* CH₂CHCH_ads on iridium (211): rev-vdW-DF2 net Bader charge on the adsorbate -0.27 e, work function change on adsorption (one adsorbate per 1.09 nm²) -0.42 eV, highest harmonic wavenumber of the adsorbate 3021 cm-1
* oxygen vacancy in 2:1:3 amorphous In-Ga-Zn oxide (In:Ga:Zn cation ratio), average over sites: r2SCAN (remark: a learned potential made the glass; not checked against measurements; the RPA puts such levels lower in energy; leaves out sites that trap nothing, so probably too deep for the whole film; some of its traps are shallow in r2SCAN, and may ionise in a larger cell) transition level below conduction band (+2/0) -0.46 eV, transition level below conduction band (+2/0, after any downhill hop at each charge) -0.70 eV, transition level below conduction band (+2/0, with both charges kept at one site) -0.24 eV
* vacuum-separated HfO₂ (111) slab containing 5 cation planes and constructed from the non-centrosymmetric orthorhombic structure (space group Pca2_1), polar axis ∥ c, 1×2 cell (90 Å²), OH⁻ adsorption on the (+) face and H⁺ adsorption on the (−) face, 1 each per cell: LDA on r2SCAN+rVV10 geometries (remark: not checked against measurements; includes the effect of the field from its faces' net charge) excess energy per surface area (mean of both faces, relative to the crystal and free H2O at 0 K) 1.388 J/m², energy relative to the bulk monoclinic (P21/c) phase and free H2O at 0 K 437.8 meV per cation, energy change from the bare film (per pair of charges put on the faces, taking up H2O, negative if favorable) -3.146 eV
* clean Ru(0001), reaction C6H13S* + H2O → HexSH + OH* at a full inhibitor layer of hexanethiol (bound by HexSH → C6H13S* + ½ H2; 5.7 per nm²), 1.57 nm² surface unit cell: r2SCAN+rVV10 (remark: this method missed its lab check on layers' densities and losses; a higher saddle may lie on the way) activation barrier (from the adsorbed state) 1.41 eV, transition-state energy (relative to the separated reactants) 1.04 eV
* underdense amorphous InGaZnO₄ of density 5.24 g/cm³, H on metal at an O vacancy holding one H (charge -1; with two electrons trapped on metals): LAK on r2SCAN geometries (remark: such values missed their lab check, which had only other elements; a learned potential made the glass; some sites may ionize in a larger cell; some sites include a lasting rearrangement of the glass; most sites are probably less stable than at charge +1) size of the quadrupole coupling C_Q of ²H (mean over the 6 sites where it's bonded to 1 In and 1 Zn) 0.064 MHz
* single Cl atom adsorbed on Si-terminated C54 TiSi₂(111) at a precoverage of 8.8 Si nm⁻², 1.36 nm² surface supercell: rev-vdW-DF2 shortest bond from adsorbate Cl to surface Si 2.09 Å
* the reaction CH3CH2CH2CH* → CH3CH2CH2C* + H* on Al/Sc-terminated Al3Sc(111): harmonic transition-state theory on rev-vdW-DF2 (remark: this method missed its lab check on barriers) log10 of the forward rate constant in s⁻¹ (200 °C) 1.6, log10 of the forward rate constant in s⁻¹ (300 °C) 3.7, log10 of the forward rate constant in s⁻¹ (400 °C) 5.1, log10 of the backward rate constant in s⁻¹ (300 °C, per site at unit coverages) 7.1
* a-SiO₂ with an OH site density of 4.1 sites/nm², reaction O-[C6H15Si]* + HfCp(NMe2)3 → O-Hf(C5H5)(NMe2)2* + [C6H15Si]NMe2 (HfCp(NMe2)3 = (cyclopentadienyl)tris(dimethylamido)hafnium) at a full inhibitor layer of butyl(dimethylamino)dimethylsilane (bound by SiMe2(nBu)(NMe2) + H* → SiC6H15* + C2H7N; 2.1 per nm²), less one molecule per cell,, 1.45 nm² surface unit cell: rev-vdW-DF2//r2SCAN+rVV10 (remark: not checked against measurements; one patch of a glass that a learned potential made; the slab has a lower form) reaction energy (from the separated reactants to the adsorbed products) 0.08 eV
* MnP-type IrSi in Pnma: HSE06 (remark: not checked against measurements; the lattice has imaginary phonons at 295 K in one or more functionals) Fermi surface area summed over both spins 17.2 Å⁻², mean Fermi velocity 6.29 ×10⁵ m/s, density of states at the Fermi level 0.247 states/(eV atom)
* gas-phase dissociative ionization e⁻ + GeF4(NMe3) → GeF4 + NMe3⁺ + 2 e⁻: B2GP-PLYP-D3(BJ)//ωB97X-D3(BJ) (remark: not checked against measurements) thermochemical threshold energy at 0 K 8.71 eV
* Ti(CH3C(CH2)CH3)Br3 adsorbed on Al-terminated Al3Ti(110): RPBE//rev-vdW-DF2 (remark: the same calculation in rev-vdW-DF2 missed its lab check; some starts fell apart, so it may be short-lived) formation energy (against Ti(s), HBr(g), CH4(g) and H2(g)) -0.29 eV
* amorphous mixed oxide of indium, gallium and zinc in the atomic proportions 3:2:1, H atom (neighbours Ga at 1.70 Å (which has 4 O), In at 1.79 Å (5 O); nearest O at 2.39 and 2.43 Å) at an O vacancy holding one H (charge -1; as H on metal; the missing O was bonded to 2 In and 2 Ga; nearest metals In at 2.0 Å, In at 2.3 Å, Ga at 2.3 Å, Ga at 2.3 Å and In at 2.9 Å): r2SCAN (remark: such values missed their lab check, which had only other elements; a learned potential made the glass; it may ionize in a larger cell; metals trap two of the electrons, and in HSE06 such forms are almost never as stable as charge +1) quadrupole coupling C_Q of ²H 0.086 MHz, field-gradient asymmetry η 0.18